crystal, space group, system, functional, remark, result
MgYNiCu, "F-43m, no. 216", "point defect Cd_{Mg}, 1/8 substitution", r²SCAN, -, lattice parameter along the a axis 6.529 Å; average distance from the dopant site to its 8 nearest neighbors 2.857 Å; relative variation of the volume per atom 0.026 %
Cs2PtP2, "Cmcm, no. 63", "neutral point defect V_{Cs} (14-fold site), periodic cell with 30 atoms", r2SCAN+D3(BJ), "doubtful: the moment doesn't fit the electron count, so bands are partly filled on this k-mesh", net magnetic moment of the simulation cell (spin only) 0.500 Bohr magnetons; largest single-site spin moment (m_max) 0.082 Bohr magnetons
SrCu, Pnma, "neutral Sr interstitial, 32-atom cell", HSE12, -, density of states N(E) averaged over approximately EF ± 0.4 eV 0.458 states/eV per atom
ZrTiS4, P2/m, -, r2SCAN+D3(BJ), -, average volume per atom 20.9 Å^3/atom